At the HSE06 hybrid DFT level, YLa3Sb4 (space group Cmmm, no. 65) shows a bulk modulus of 58 GPa.
According to PET-OMat-S (machine-learned potential), RuAg3Yb2Si4 (space group C222, no. 21) has a bulk modulus of 117 GPa.
At the HSE06 hybrid DFT level, IrIn2 (space group I4/mcm) shows a bulk modulus of 81 GPa.
According to MACE-MPA-0 (machine-learned potential), Al5N2As3 (space group Imm2) (remark: doubtful: it relaxed to a cell whose proportions differ from the given one's by over 8%) has a bulk modulus of 99 GPa.
At the DFT (PBEsol) level, Sn2BaRb2Te4 (space group C2/m, no. 12) shows a bulk modulus of 18 GPa.
At the DFT (PBEsol) level, Ga2In5P3Sb4 (space group R3m, no. 160) shows a bulk modulus of 51 GPa.
At the SevenNet-0 (machine-learned potential) level, YZn5Sb (space group P4/mmm) shows a bulk modulus of 55 GPa.
According to r2SCAN meta-GGA, Mg2Ba2SiGe (space group Pmc2_1, no. 26) has a bulk modulus of 32 GPa.
According to MACE-MPA-0 (machine-learned potential), Au4ScZr3 (space group I4mm, no. 107) has a bulk modulus of 117 GPa.
According to MACE-MPA-0 (machine-learned potential), NiWF6 (space group R-3) has a bulk modulus of 27 GPa.
According to DFT (PBEsol), Al3AgAs2Te2 (space group P-4m2, no. 115) has a bulk modulus of 60 GPa.
At the DFT-LDA level, In2NaI3 (space group Immm, no. 71) shows a bulk modulus of 21 GPa.
At the MACE-MPA-0 (machine-learned potential) level, Pb3Sn3Si4Ge2 (space group Cm, no. 8) shows a bulk modulus of 42 GPa.
At the PET-MAD-S 1.6 (machine-learned potential) level, CaSrNI (space group P6_3mc, no. 186) shows a bulk modulus of 49 GPa.
At the MACE-MPA-0 (machine-learned potential) level, AuSbAs2 (space group I-42d, no. 122) shows a bulk modulus of 55 GPa.
At the SevenNet-0 (machine-learned potential) level, Ba3GeSn2O9 (space group P-3m1, no. 164) shows a bulk modulus of 135 GPa.
Experiment gives GeO2 (rutile structure, P42/mnm) a bulk modulus of 257.6 GPa (298 K, adiabatic). According to DFT (PBEsol), GeO2 (space group Fddd) has a bulk modulus of 182 GPa.
At the SevenNet-0 (machine-learned potential) level, SnBi2ZnO6 (space group R3, no. 146) shows a bulk modulus of 84 GPa.
At the DFT (PBEsol) level, ZnSc2GeN4 (space group Pm) shows a bulk modulus of 144 GPa.
According to DFT (PBEsol), PdIr (space group P-6m2, no. 187) has a bulk modulus of 293 GPa.
At the HSE06 hybrid DFT level, CrY2N (space group R-3m, no. 166) shows a bulk modulus of 66 GPa.
At the HSE06 hybrid DFT level, InAuTi (space group P6_3/mmc, no. 194) shows a bulk modulus of 127 GPa.
At the DFT (PBEsol) level, AuSrP (space group P-6m2, no. 187) shows a bulk modulus of 74 GPa.
At the PET-OMat-S (machine-learned potential) level, Ga3AlSeTe2S3 (space group Cm) shows a bulk modulus of 24 GPa.